DFT results

rev-vdW-DF2 run on COOH/Ru(0001) precovered with dmpd at a density of 1.3 nm⁻², 1.59 nm² cell, dmpd: 2,4-dimethylpentadienyl finished: shortest bond from adsorbate O to surface Ru = 2.17 Å, shortest bond from adsorbate C to surface Ru = 2.03 Å, longest O-C bond length within the adsorbate = 1.35 Å, O-H bond length within the adsorbate = 0.98 Å
r²SCAN+rVV10//rev-vdW-DF2 run on Si3H8* → SiH3SiH2* + SiH3* over NiSi(111) terminated by Ni and Si, PF3 precoverage 2.6 nm⁻², 1.16 nm² of surface per periodic cell (remark: not checked against measurements; an adsorbed state may be short-lived) finished: reaction energy (each species adsorbed separately) = -1.57 eV
PBEsol on r²SCAN geometries run on a-Al2O3 between two Mo(110) contacts (6.2 extra O/nm²), Ti on Al's site (2.3 Å into the amorphous Al2O3 from the electrode's outer plane; nearest its centre are Ti at 0.0 Å, O at 1.9 Å and O at 2.0 Å) in a stack (remark: atoms' shifts narrowly missed their lab check; one small model of the interface; the stack has a lower, rebuilt form; includes a wider rearrangement of the stack; atoms move off their sites) finished: initial-state Mo 3d binding-energy shift caused by the defect (one atom 3.0 Å from the defect's centre) = -0.19 eV, initial-state Mo 3d binding-energy shift caused by the defect (one atom 3.1 Å from the defect's centre) = -0.14 eV, initial-state O 1s binding-energy shift caused by the defect (one atom 3.2 Å from the defect's centre) = -0.02 eV, initial-state Al 2p binding-energy shift caused by the defect (mean over 2 atoms 3.2 Å from the defect's centre, the lower in value of 2 sorts there) = 0.03 eV, initial-state Al 2p binding-energy shift caused by the defect (one atom 3.2 Å from the defect's centre, the higher in value of 2 sorts there) = 0.17 eV, initial-state O 1s binding-energy shift caused by the defect (one atom 3.3 Å from the defect's centre) = 1.16 eV
rev-vdW-DF2 run on bare monoclinic HfO2(001), ordered monolayer of the carboxylic acid C12H24O3 (R-COOH → RCOO* + H*, R = 11-hydroxyundecyl, H* on a surface anion), 3.79 molecules per nm², 1 per cell (remark: this kind of calculation missed its lab check; such tilts were far too large; includes a rearrangement of the surface) finished: tilt of the tails from the surface normal = 50 degrees
PBEsol ΔSCF on r²SCAN+rVV10 geometries run on Si0.5Ge0.5(100)-(2×1) with the dangling bond of every dimer atom saturated by one H, Zn atom (in CH3Zn; bonded to C, and to Ge of the surface) of reacted ZnMe2 (split into CH3Zn (on Ge) and CH3 (on Si)), coverage 0.82 × 10¹⁴ cm⁻² (remark: its lab check passed, but had no case like this; one random arrangement of the alloy; its calibration, in a metal, may not carry over; other products may be lower) finished: core-level Zn 2p3/2 binding energy (from the vacuum level of the adsorbate-free surface, calibrated to one measured line) = 1027.17 eV
hybrid DFT (HSE06) run on F on O's site in amorphous InGaZnO4 (cooled at 3 K/ps), at an O site originally bonded to Zn at 1.96 Å, Ga at 2.02 Å, In at 2.19 Å, In at 2.26 Å (remark: a learned potential made the glass; not checked against measurements; one site in one model; one of its charges may have a lower form; in a larger cell the conduction band may take its electrons) finished: transition level below conduction band (+1/-1) = -0.65 eV
r²SCAN on r²SCAN+rVV10 geometries run on 2H-MoTe2 (P63/mmc) with Re on 12.5% of the Mo sites (1.6×10²¹ cm⁻³), bulk layered crystal, periodic array of neutral dopants, at the undoped r2SCAN+rVV10 lattice, site symmetry mm2, no spin-orbit coupling (remark: not checked against measurements; another form is close in energy, and other methods may prefer it) finished: energy of the conduction valley at K relative to the band edge (undoped host) = 0.139 eV, depth of the valence valley at K below the valence band edge (undoped host) = 0.071 eV, change on doping in the depth of the valence valley at K below the valence band edge = -0.077 eV
RPBE run on pentamolybdenum trisilicide (Mo5Si3) (I4/mcm), W5Si3-type crystal, [100] tensile test, cell otherwise free to relax (remark: the same calculation in r2SCAN missed its lab check) finished: ideal tensile strength (first peak of the true stress) = 22.7 GPa
HISS run on cubic diamond (carbon), O(C)–Be(C) complex, total spin moment of 0 μB in the 0 charge state and 1 μB in the -1 charge state (remark: this method missed its lab check) finished: transition level above valence band (0/-1) = 2.50 eV, transition level below conduction band (0/-1) = 3.52 eV
optB88-vdW//rev-vdW-DF2 run on the reaction HCN* → CN* + H* on Al-terminated Ni2Al3(10-11) (remark: the same calculation in rev-vdW-DF2 missed its lab check) finished: activation barrier from the adsorbed reactant = 1.41 eV, energy of the transition state relative to the gas-phase reactant = -1.13 eV
optB86b-vdW on r²SCAN geometries run on tantalum mononitride (TaN) (P-62m), vacancy-mediated Re diffusion, Ta-site substitutional–vacancy pair, vacancy also on the Ta site (remark: the same calculation in r2SCAN missed its lab check; may not be converged with the cell's size) finished: activation energy of diffusion at a fixed vacancy concentration = 3.23 eV
DFT-PBEsol run on sodium-substituted bulk ZnO in the graphite-like hexagonal phase (sheets held planar, 8.33% of cations substituted, compensated by removing 4.17% of the oxygen), fully relaxed Zn44Na4O46 supercell, one special quasi-random structure (remark: not checked against measurements) finished: lattice constant a = 3.451 Å, lattice constant c = 4.461 Å
rev-vdW-DF2 run on PtSSe (S-Pt-Se from the bottom) on ZrS2 bilayer in AbC BcA stacking, site letters run upward, cations lowercase and anions uppercase, layers constrained to equal in-plane lattice constants (remark: not checked against measurements) finished: electrostatic potential step (vacuum above minus below) = 701.4 mV, interlayer shear mode of rigid layers = 13.6 cm-1, interlayer breathing mode of rigid layers = 33.8 cm-1
DFT (r2SCAN) run on non-crystalline In–Ga–Zn oxide with [In]:[Ga]:[Zn] = 10:1:1, O atom (bonded to 3 In; 3.66 Å from the defect) at interstitial H (charge -1; as H on metal; nearest metals In at 1.8 Å, Ga at 2.3 Å, In at 2.9 Å, In at 2.9 Å and In at 3.7 Å) (remark: not checked against measurements; a learned potential made the glass; usually not the lowest form at this charge; without the cell's charged background, about 0.2 eV higher per unit of positive charge; with the core hole its sign may differ) finished: initial-state O 1s binding-energy shift (relative to its element's mean in the defect-free film) = -1.06 eV, initial-state O 1s binding-energy shift (relative to the same atom without the defect) = -0.08 eV
DFT (r2SCAN) run on Mg/Sn co-substituted wurtzite GaN with cation-site fractions of 12.5% Mg and 12.5% Sn, cell relaxed to zero stress, single Ga36Mg6Sn6N48 SQS, lowest-energy polarization inversion path found with no imposed uniformity, 48 f.u. (remark: not checked against measurements) finished: switching barrier = 94.5 meV per formula unit
DFT (r2SCAN) run on near-interface Zn_Al in an a-Al2O3/a-In3GaZn2O8 stack, distance to interface 2 = 1.2 Å, in a-Al2O3, O coordination number 4 (remark: one site in one model; shallow levels aren't counted) finished: stable charge across the gap of amorphous In3GaZn2O8 = -1 e
r²SCAN+rVV10 run on α-cristobalite SiO2(101) slab bearing 4.9 single silanols (≡Si-OH) per square nanometer of surface, band of the Si-O stretch of OH bonded to Hf and Si (one mode per cell) at the reacting site after the step Hf-O-H* + SiMe3(NMe2) → Hf-O-SiMe3* + HNMe2 (earlier: HfCl4 binds at O-H and loses Cl as HCl, then H2O replaces the grafted group's Cl with OH, releasing HCl (three times)), cell covering 1.6 square nanometres (remark: not checked against measurements; the product may have lower forms) finished: infrared intensity (per cell, field normal to the surface) = 52 km/mol
rev-vdW-DF2 run on AlCl3I* → AlCl3* + I* on η2-CuAl(001) (Al/Cu-terminated, axis convention b < c < a) (remark: this method missed its lab check) finished: activation barrier from the adsorbed reactant = 0.09 eV
r²SCAN+rVV10//rev-vdW-DF2 run on surface reaction Al(CH3O)I* → Al(CH3O)* + I* on aluminum-terminated D023-ZrAl3(110) (remark: the same calculation in rev-vdW-DF2 missed its lab check) finished: activation barrier from the adsorbed reactant = 0.55 eV
HISS run on an O vacancy with added H and F near the interface of amorphous Al2O3 on amorphous SiO2, 0.6 Å into the amorphous Al2O3 from interface 1 (remark: one site in one model; a lower structure may be missing; includes a wider rearrangement of the stack; not checked against measurements) finished: passivation reaction energy (negative if exothermic) exchanging atoms with H2 molecules and F2 molecules (Fermi level at mid-gap of amorphous Al2O3) = -5.87 eV, passivation reaction energy (negative if exothermic) from HF (Fermi level at mid-gap of amorphous Al2O3) = -2.83 eV
r²SCAN ΔSCF on r²SCAN+rVV10 geometries run on bare β-Si3N4(0001), F atom (bonded to C; F-C 1.39 Å; one of 3 alike) of intact adsorbed hexafluorobutadiene, coverage 0.67 per nm² (remark: not checked against measurements; the surface is metastable, as it has a lower form; at best metastable, as a reacted form is lower) finished: core-level F 1s binding-energy shift (relative to F bonded to C in gaseous C4F6, a mean over 3 such atoms) = -2.31 eV, initial-state part of the F 1s shift (relative to F bonded to C in gaseous C4F6, a mean over 3 such atoms) = -0.90 eV, final-state (screening) part of the F 1s shift (relative to F bonded to C in gaseous C4F6, a mean over 3 such atoms) = -1.41 eV
rev-vdW-DF2 run on ZrO2(001) (monoclinic, clean surface), ordered monolayer of the carboxylic acid C7H6O2 (R-COOH → RCOO* + H*, R = phenyl, H* on a surface anion), 3.73 molecules/nm², 1 per cell (remark: this kind of calculation missed its lab check; such tilts were far too large; includes a rearrangement of the surface) finished: tilt of the tails from the surface normal = 32 degrees
LAK on r²SCAN geometries run on amorphous gallium zinc oxide with an atomic Ga:Zn ratio of 2:1, Ga atom (bonded to 5 O; 3.96 Å from the defect) at interstitial H (charge +1; as a hydroxyl; nearest metals Zn at 2.3 Å, Ga at 2.4 Å, Zn at 2.5 Å, Ga at 2.7 Å and Ga at 3.2 Å) (remark: such values missed their lab check; a learned potential made the glass; includes a lasting rearrangement of the glass) finished: quadrupole coupling C_Q of ⁷¹Ga = 10.8 MHz
optB88-vdW//rev-vdW-DF2 run on N2O* on Rh(111) at an acac precoverage of 1.9 nm⁻², 1.57 nm² cell, acac: acetylacetonate (remark: the same calculation in rev-vdW-DF2 missed its lab check on clean surfaces; the clean surface's cell may differ in width) finished: change in adsorption energy from the clean surface (positive if weaker) = -0.15 eV
ωB97M-V/SMD//B3LYP-D4 with no outer waters run on aqueous conversion of [WO2(C4H3O5)(OH)]²⁻ (distorted octahedral, singlet, ligand bound by 1 alcohol O and 2 carboxyl O) to [WO2(C4H3O5)(OH)(H2O)]²⁻ (octahedral, singlet, ligand bound by 1 alcohol O and 1 carboxyl O), balanced by liquid water; ligand, in any protonation state: L-malate (remark: not checked against measurements) finished: standard Gibbs energy change at 25 °C = 20.3 kJ/mol
harmonic transition-state theory on r²SCAN+rVV10//rev-vdW-DF2 run on Si3H8* + F* → SiH3SiH2SiH2* + HF* on Si-terminated C54-TiSi2(111) at a precoverage of 13.2 F/nm², 1.36 nm² of surface per periodic cell (remark: the same calculation in rev-vdW-DF2 missed its lab check on clean surfaces' barriers; the surface itself rearranges; the layer rearranges into a lower form than its reference; it may split as it lands; the layer has a lower arrangement that the search missed; the barrier may be too high, as the path starts above the reactants' lowest state; the search may have missed a lower arrangement of the layer; may include a further rebuilding of the surface; the layer is metastable; may be too fast, as any rise to the separated fragments isn't counted) finished: log10 of the forward rate constant in s⁻¹ (200 °C, per site at unit coverages) = -17.0, log10 of the forward rate constant in s⁻¹ (300 °C, per site at unit coverages) = -12.0, log10 of the forward rate constant in s⁻¹ (400 °C, per site at unit coverages) = -8.4
DFT (r2SCAN) run on B transport along the coincidence interface of Cu(111) with TaN(0001) of WC type, N-terminated, 4:3 heterointerface supercell, azimuthal angle 30°, misfit strain of -0.6% and -0.6% accommodated in TaN (remark: this method missed its lab check; an idealized interface) finished: activation energy including any defect formation (along [-101]) = 1.40 eV, activation energy including any defect formation (along [1-21]) = 1.40 eV, activation energy in the easiest direction minus the bulk's = 0.44 eV, activation energy in the easiest direction minus the bulk's, plus the segregation energy = -1.04 eV
PBEsol at r²SCAN's lattice run on ordered Hf0.5Zr0.5O2 (Pc), Si(Hf)–Ga(Hf) complex, polar orthorhombic phase, Hf and Zr in alternate (001) planes, charge -1, C1 symmetry, local vibrational mode: the 3rd highest of 3 (remark: its lab check passed, but had no case like this) finished: harmonic wavenumber = 809 cm-1
hybrid DFT (HSE06) run on 4H-silicon carbide (P63mc), Ga(Si)–Cl(C) complex, 4H polytype, charge -1, spin 1/2, on the hexagonal site of C and the hexagonal site of Si, about C1 symmetry, nucleus: Si with 3 C at 1.83 to 1.84 Å, 1 Cl at 2.45 Å and 3 Si at 2.63 to 2.64 Å, with the most spin (remark: the isotropic part lacks core polarization) finished: isotropic ²⁹Si hyperfine coupling a = -107 MHz, axial ²⁹Si hyperfine coupling b (A∥ = a + 2b) = -43.3 MHz
LDA on PBEsol geometries run on Ru30Ta45C25 with an amorphous structure, liquid-quenched (remark: a learned potential made the glass) finished: density of states at the Fermi level = 0.56 states/(eV atom)
ωB97M-V//ωB97X-D3(BJ) run on the reactant complex of the gas-phase reaction Mo(MeCp)(CO)(NO) + Si(NH2)(OSiH3)3 → MoH(NHSi(OSiH3)3)(MeCp)(CO)(NO), singlet; second reactant: a molecular model of an amino group on oxide; surface modeled: silicon oxynitride (remark: not checked against measurements) finished: enthalpy at 298 K relative to the separated reactants = -168.1 kJ/mol
r²SCAN+rVV10 run on unsupported 4-cation-layer slab model of the rutile (P42/mnm) GeO2 (110) surface, cell: 2×1, cell area: 36 Å², NH3 uptake: 2 per face per cell (remark: not checked against measurements; sensitive to the arrangement of H) finished: magnitude of the difference between its faces' vacuum levels = 0.00 eV, change in ionisation energy from the bare film (from the bulk band edge, mean of both faces) = -2.68 eV